{"formula": "stishovite (SiO2)", "case": "under 9 GPa pressure", "xc": "PBE+D3(BJ)", "remark": "doubtful: it includes the strain energy of another functional's geometry", "ΔH relative to P3121 [meV per atom]": -118.8}
{"formula": "orthorhombic AlSbO4", "sg": "C2221, No. 20", "case": "under 1.5 GPa pressure", "xc": "r2SCAN+D3(BJ)", "remark": "doubtful: it includes the strain energy of another functional's geometry", "ΔH relative to P3121 [meV per atom]": 37.33}